* Ni2MnTe2 (space group #164): r2SCAN meta-GGA density 7.33 g/cm³, energy above competing phases 227 meV/atom, cohesive energy 3.51 eV/atom, states at Fermi level 0.61 per eV per atom
* AgBiTeSe (space group #216): r²SCAN+rVV10 shear modulus 21 GPa, Young's modulus 55 GPa
* VMoP2 (space group P-6m2): r2SCAN meta-GGA density 6.26 g/cm³, energy above competing phases 24 meV/atom, cohesive energy 5.05 eV/atom, states at Fermi level 0.60 per eV per atom
* AlSi4C4N (space group #156): r2SCAN meta-GGA density 3.23 g/cm³, energy above competing phases 26 meV/atom, cohesive energy 6.29 eV/atom
* barium sulfate (space group #180), compare: structure: RPBE against the same structure relaxed again energy in RPBE above the lower structure in its try's report 3 meV per atom
* CuGe2N3 (space group Cmc21): r2SCAN meta-GGA net moment 0.00 μB/atom
* Mg2V3S5 (space group #187): r2SCAN meta-GGA density 3.63 g/cm³, energy above competing phases 23 meV/atom, cohesive energy 4.66 eV/atom
* SeIBr (space group #33): r²SCAN+D4 energy of formation -0.01 eV/atom
* FeRhO3 (space group #33): r²SCAN+U gain of the lowest order found, collinear or not, over the try's own 0.0 meV per magnetic atom, gain of a non-collinear order with the crystal held 0.0 meV per magnetic atom, gain of a non-collinear order over the lowest collinear one 0.0 meV per magnetic atom, gain of a non-coplanar order over the lowest flat or collinear one 0.0 meV per magnetic atom, lead of the lowest order, collinear or not, over parallel spins 115 meV per magnetic atom, magnetisation with spins free to turn 0.00 T
* Nb2MoZn6 (space group #164): r2SCAN meta-GGA energy above competing phases 10 meV/atom, cohesive energy 3.21 eV/atom
* lead titanate (space group #54): r2SCAN meta-GGA net moment 0.00 μB/atom
* K2NaCr3H12 (space group #15): HSE06 hybrid DFT calculated band gap 3.16 eV
* ZnNiO2 (space group R-3m): r²SCAN+U largest atomic moment 1.69 μB, magnetisation 0.00 T, lead of parallel spins over the best other order -6 meV per magnetic atom
* BaLa5Ga3 (space group #1): r2SCAN meta-GGA (remark: the magnetic order is undecided) largest atomic moment 0.25 μB, magnetisation 0.02 T, size of the spin polarisation at Fermi level 10 %
* Fe2SiO3Se (space group P21/c): r²SCAN+rVV10 density 4.21 g/cm³, energy above competing phases 96 meV/atom, cohesive energy 5.44 eV/atom
* ZnSnS (space group #4): r²SCAN+rVV10 energy of formation -0.58 eV/atom
* MoBe3 (space group Pm-3m): r2SCAN meta-GGA net moment 0.00 μB/atom
* CuZnV2O6 (space group #1): r²SCAN+U density 5.35 g/cm³, energy above competing phases 34 meV/atom
* Zr2GeO6 (space group #14): r2SCAN meta-GGA energy of formation -3.10 eV/atom
* CoRhBi (space group #119): r²SCAN+rVV10 energy of formation 0.35 eV/atom
* Fe3GaO6 (space group Pna21): r²SCAN+U energy of formation -1.78 eV/atom
* Ba4Mn2Ti2O11 (space group #131): HSE06 hybrid DFT calculated least direct gap 1.95 eV
* InTi4N5 (space group #5): r2SCAN meta-GGA net moment 0.00 μB/atom
* GeSe2S (space group P-1), (001) surface: r2SCAN meta-GGA surface energy 0.04 J/m2